Computed values

When Rb2TeCl4I2 [I4/m] is calculated with DFT-r2SCAN, the cell volume per atom is 36.3 A^3/atom.
We ran MACE-MPA-0 (machine-learned potential) on a neutral Zn-site vacancy (VZn) in tetragonal ZnCd$_2$SeTe$_2$ [I$\bar{4}$m2] (pure-element reservoirs, 30-atom supercell) and found that its defect formation energy is 1.43 eV.